Computed values

[DFT-PBEsol] AgIn₅ intermetallic (No. 123): heat of formation = 0.00 eV per atom